Calculated properties

With HSE06-D3(BJ)//r²SCAN+rVV10, we obtain for the reaction Mo(CO)6 → Mo(CO)5* + CO at a full inhibitor layer of methanesulfonic acid (bound by MeSO3H + OH* → CH3SO3* + H2O; 3.6 per nm²), less one molecule per cell, on amorphous Al₂O₃ surface with an OH density of 7.2 nm⁻² (lateral cell area: 1.11 nm²) (remark: not checked against measurements; from a constrained structure, not a true saddle; one patch of a glass that a learned potential made; the slab has a lower form) a transition-state energy relative to the separated reactants of 1.06 eV and a ΔE‡ (from the adsorbed state) of 1.82 eV.

With ωB97X-V, we obtain for the reactant complex of the gas-phase ligand exchange Ni(tmeda)Cl2 + Si2H6 → NiH(tmeda)Cl + SiH3SiH2Cl (triplet; tmeda: tetramethylethylenediamine) a Si–Cl separation for the bond created by the reaction of 3.50 Å and a Mayer bond index of the Si-Cl bond that the reaction creates of 0.03.

With transition-state theory on ωB97M-V//r²SCAN+rVV10, we obtain for the reaction N-GaMe2* + H → N-GaMe(CH2)* + H2 (hydrogen abstraction by a radical; following N-H* + GaMe3 → N-GaMe2* + CH4; the grafted Ga is bonded to one N and one NH2 of the surface) on GaN(10-10), with one NH2 on each top Ga and one H on each top N (0.99 nm² cell) (remark: not checked against measurements) a log10 of the gas-surface reaction rate in s⁻¹ per free site at a reactant gas pressure of 1 Torr and 100 °C of 0.8, a log10 of the gas-surface reaction rate in s⁻¹ per free site at a reactant gas pressure of 1 Torr and 200 °C of 1.7, a log10 of the gas-surface reaction rate in s⁻¹ per free site at a reactant gas pressure of 1 Torr and 300 °C of 2.3 and a log10 of the gas-surface reaction rate in s⁻¹ per free site at a reactant gas pressure of 1 Torr and 400 °C of 2.7.

Calculations on Ir(EtCp)(cod) adsorbed on Ir(211) (cod: 1,5-cyclooctadiene) with optB88-vdW//rev-vdW-DF2 (remark: the same calculation in rev-vdW-DF2 missed its lab check) yield an adsorption energy, with more negative values meaning stronger binding of -4.16 eV and a reaction energy of formation from solid iridium, gaseous CH₄ and gaseous H₂ of 11.21 eV.

With ωB97M-V with measured sublimation enthalpies and rev-vdW-DF2's formation energy of the solid, we obtain for the reaction 31 Ni(CH2CHCH2)Cp(g) + 6 Si2Cl6(g) + 18 H2(g) → Ni31Si12(s) + 31 CpH(g) + 31 CH2CCH2(g) + 36 HCl(g) (remark: this method missed its lab check) a reaction enthalpy ΔH at T = 298 K of 11.21 eV.

Calculations on wurtzite GaN with 4.17% Sr and 4.17% Sn on the cation sublattice (stress-free, Ga₄₄Sr₂Sn₂N₄₈ SQS supercell, one configuration, monodomain) with DFT (LDA) (remark: not checked against measurements) yield a C11 of 329 GPa, a C12 of 132 GPa, a C13 of 103 GPa, a C33 of 358 GPa and a C44 of 85 GPa.

Calculations on the gas-phase reaction SnH3F → SnH2F + H with a collision-limit estimate on r²SCAN-D4//PBE0-D3(BJ) (remark: not checked against measurements) yield an upper bound on log10(k∞/s⁻¹) at 200 °C of -16.1, an upper bound on log10(k∞/s⁻¹) at 300 °C of -10.3 and an upper bound on log10(k∞/s⁻¹) at 400 °C of -6.2.

With HISS, we obtain for an O-site vacancy complexed with As substituting for Si in quartz (SiO₂) [P3₂21] (spin magnetic moments of 1 and 0 μB in charge states 0 and -1, respectively) (remark: such values missed their lab check) a Franck–Condon energy EFC in final charge state 0, from the ground-state geometry of initial charge state -1 of 1.71 eV, a Huang–Rhys factor S for relaxation in charge state 0 from the geometry of charge state -1 of 65, an effective vibrational energy ħΩ of the charge 0 state along the 0/-1 configuration coordinate of 22 meV, a Franck–Condon energy EFC in final charge state -1, from the ground-state geometry of initial charge state 0 of 1.75 eV, a Huang–Rhys factor S for relaxation in charge state -1 from the geometry of charge state 0 of 62 and an effective vibrational energy ħΩ of the charge -1 state along the 0/-1 configuration coordinate of 24 meV.

Calculations on the reaction B-O + H2O → B-OH + H-O of one molecule with one B-O bond in BPSG with an atomic ratio B:P:Si = 3:2:14 (modeled as Si₂₈B₆P₄O₇₅) (attack on B with 3 O ligands, at one bond of length 1.36 Å selected for a low TS, leaving O attached to 1 B and 1 Si at 160° relative to the bond) with PBE0-D3(BJ) on r²SCAN+rVV10 geometries (remark: not checked against measurements; the glass is a bond-switching model) yield a ΔE(free molecule + empty glass → pre-reaction complex) of -0.52 eV.

Calculations on Ru in an interstitial position in hexagonal InN (with the chemical potential of ruthenium at -0.97 eV with respect to the elemental reference phase) with r²SCAN with HSE06 band edges + a hydrogenic model with r²SCAN's band mass (remark: an unsure finite-size correction; a lower state may be missing; not checked against measurements) yield a formation energy at the VBM for charge state +1 of 3.89 eV and a formation energy at the VBM for charge state 0 of 4.56 eV.

Calculations on the reaction HfCpCl3 → C5H4Cl3Hf* + H* (by C-H scission; HfCpCl3 = trichloro(cyclopentadienyl)hafnium) on clean W(110) surface (lateral cell area: 1.13 nm²) with r²SCAN+rVV10 yield a C–H separation at the saddle point for the bond that breaks of 1.53 Å and a lower limit on the imaginary-mode wavenumber at the TS of 933 cm^-1.

Calculations on N₂H₄ on Mo(110) with 1.7 preadsorbed (CH₃)₃CN per nm² (simulation cell of 1.75 nm² in the surface plane) with rev-vdW-DF2 (remark: this method missed its lab check on clean surfaces) yield an adsorption energy, with more negative values meaning stronger binding of -1.64 eV.

Calculations on the abstraction GeCl₄(g) + SiH₃(g) → GeCl₃(g) + SiH₃Cl(g) with CCSD(T)//ωB97X-D3(BJ) (remark: the same calculation in ωB97M-V missed its lab check on activation energies; its basis overbinds saddles with such heavy atoms, so the barrier is probably too low) yield a ΔH‡(298 K) relative to separated reactants on the doublet surface of 34.2 kJ/mol.

With ωB97M-V//ωB97X-D3(BJ), we obtain for an intermediate of the gas-phase ligand exchange MoO2I2 + AlCl3 → MoO2ClI + AlCl2I (singlet, with both the old and the new bonds) (remark: not checked against measurements) a ΔH(298 K) relative to separated reactants of -42.0 kJ/mol.

With LAK, we obtain for SnLuLi [P6₃mc] (r2SCAN-relaxed structure) a G/A (ballistic) across (0001) of 0.130 ×10¹⁵ S/m², a G/A (ballistic) across (10-10) of 0.153 ×10¹⁵ S/m², a G/A (ballistic) across (11-20) of 0.155 ×10¹⁵ S/m² and a G/A (ballistic) across (10-11) of 0.146 ×10¹⁵ S/m².

Calculations on H interstitial in amorphous In-Ga-Zn-O (In:Ga:Zn = 3:2:1) (174-atom model no. 2) with HSE06 (relaxed in HSE06) + transition-state theory with r²SCAN prefactors (remark: a learned potential made the glass; the activation energy is too high, to judge by measurements) yield an Ea from an Arrhenius fit of the defect diffusivity over 100–400 °C, charge state +1 of 1.01 eV and a log10 of the diffusion pre-exponential factor D0 in cm²/s, charge state +1, 100 to 400 °C of -1.7.

With HSE06 on r²SCAN geometries, we obtain for glide on (10-10) with slip vector 1/3[-12-10] in SiC [P6₃mc] (interlayer distance across the slip plane: 1.78 Å) (remark: not checked against measurements) a γ_usf with in-plane atomic positions held fixed and relaxation along the plane normal of 4346 mJ/m².

With PBE0-D3(BJ) on r²SCAN+rVV10 geometries, we obtain for the reaction Si-C + H2O → Si-OH + H-C of one molecule with one Si-C bond in amorphous SiCN:H dielectric whose H atomic fraction is 39% (represented by Si₃₆N₂₂C₂₈H₅₄) (cleavage of one 1.91 Å bond chosen for a low-lying transition state, between an attacked Si bonded to 1 N and 3 C and a leaving C bonded to 4 Si at 99°, 102° and 108° to the cleaved bond) (remark: the glass is a bond-switching model) a calculated supercell bandgap at the Γ point prior to insertion of the molecule of 5.46 eV, a calculated zone-center band gap of the supercell with the intact molecule next to the reaction site of 5.46 eV and a calculated Γ-point electronic gap of the cell in the reaction's final state of 5.49 eV.

Calculations on BN* dissociation to B* and N* on the Si-terminated (112) surface of tetragonal MoSi₂ with harmonic transition-state theory on r²SCAN+rVV10//rev-vdW-DF2 (remark: the same calculation in rev-vdW-DF2 missed its lab check on barriers; the surface itself rearranges) yield a decadic logarithm of the forward rate coefficient in s⁻¹ at 200 °C of -2.8, a decadic logarithm of the forward rate coefficient in s⁻¹ at 300 °C of -0.1 and a decadic logarithm of the forward rate coefficient in s⁻¹ at 400 °C of 1.9.

With optB88-vdW//rev-vdW-DF2, we obtain for Ni(iPr-amd) adsorbed on Ni/Si-terminated NiSi(111) (iPr-amd: N,N'-diisopropylacetamidinate) (remark: the same calculation in rev-vdW-DF2 missed its lab check) a ΔEf [Ni(s), CH₄(g), NH₃(g), H₂(g) reference] of 3.96 eV.

Calculations on the reaction Ru(acac)3* → Ru(acac)2* + acac* on Al-terminated RuAl(100) precovered with 1.2 acac per nm² (1.61 nm² cell, acac: acetylacetonate) with harmonic transition-state theory on r²SCAN+rVV10//rev-vdW-DF2 (remark: the same calculation in rev-vdW-DF2 missed its lab check on clean surfaces' barriers; the path may rise further; only an estimate, as no saddle converged; may be too fast, as any rise to the separated fragments isn't counted) yield a decadic logarithm of the forward rate coefficient in s⁻¹ at 200 °C of 11.9, a decadic logarithm of the forward rate coefficient in s⁻¹ at 300 °C of 11.9 and a decadic logarithm of the forward rate coefficient in s⁻¹ at 400 °C of 12.0.

With r²SCAN+rVV10, we obtain for a polar o-phase (Pca21) Hf₀.₅Zr₀.₅O₂ (001) film with 6 layers of metal ions and vacuum on both sides (polar axis ∥ c, alternating Hf/Zr planes, 1 × (O → 2 Cl) per face per 26 Å², +/− faces from as-cut P) (remark: not checked against measurements; the film left that phase as it relaxed, and what it became depends on the search) a surface excess stress per side of the slab, parallel to the 5.04 Å cell axis (negative if compressive) of -9.67 N/m, a half the slab's total excess 2D stress perpendicular to the 5.04 Å lattice vector (tensile positive) of -5.87 N/m and an absolute excess shear stress per surface along the 5.04 Å lattice vector of 0.82 N/m.

With ωB97M-V//ωB97X-D3(BJ), we obtain for the Co(CO)₂(NO)⁻ + NH₃⁺ ion-pair channel of gas-phase Co(CO)₂(NO)(NH₃) under electron impact (remark: not checked against measurements; spin-contaminated) a thermochemical threshold at 0 K of 9.48 eV.

With DFT-HSE06, we obtain for an N dangling bond bonded to two Si, close to the interface of Si₃N₄ on (001) Si (4.2 Å deep in a-Si₃N₄, measured from interface 2) (remark: one site in one model; shallow levels aren't counted) a charge state stable for all Fermi levels in the Si band gap of -1 e.